{"compound": "Sn3AuPt4Ba2", "space_group": "P-4m2, tetragonal", "method": "r2SCAN meta-GGA", "resistivity times mean free path along worst axis [×10⁻¹⁶ Ω m²]": 42.6}
{"compound": "CuIr2Rh", "space_group": "P4mm, tetragonal", "method": "r2SCAN meta-GGA", "resistivity times mean free path along worst axis [×10⁻¹⁶ Ω m²]": 9.13}
{"compound": "In6IrSr", "space_group": "Pmma, orthorhombic", "method": "r2SCAN meta-GGA", "resistivity times mean free path along worst axis [×10⁻¹⁶ Ω m²]": 34.9}
{"compound": "InCo5Sc12", "space_group": "Immm, orthorhombic", "method": "r2SCAN meta-GGA", "resistivity times mean free path along worst axis [×10⁻¹⁶ Ω m²]": 71.9, "spin polarisation of current [%]": 21}